DFT results

compound & space group & theory & remark & E$_f$ [eV/atom] \\
\hline
C$_{14}$H$_{12}$F$_4$I$_2$N$_2$ & P2$_1$/c, No. 14 & r2SCAN+D3(BJ) & - & -0.31 \\
LiSeAsS & Cm, No. 8 & RPA@r2SCAN & - & -0.72 \\
TiSn$_3$Se$_8$ & P$\bar{3}$m1, No. 164 & PET-OMat-S (machine-learned potential) & doubtful: it includes the strain energy of another functional's geometry & -0.50 \\
Na$_3$BrI$_2$ & Imm2, No. 44 & HSE06 & doubtful: it includes the strain energy of another functional's geometry & -1.50 \\